Computed values

Crystal  Symmetry  Theory  Electronic contribution to the dielectric constant from r2SCAN
trigonal SrLa4Ti4O15  P3c1, trigonal  r2SCAN  5.28